[DFT-r2SCAN] cubic Co1 Si2 [Fm3̄m, #225], substitutional Sb impurity at the Co site (remark: not checked against measurements): E_f − E_f,min for Sb sites, Co-rich limit bounded by zero native defect formation energy = 1.89 eV, E_f − E_f,min for Sb sites, Si-rich limit bounded by zero native defect formation energy = 0.48 eV, relative formation energy of Sb (most stable site = 0) at chemical potentials midway between the two limits = 1.18 eV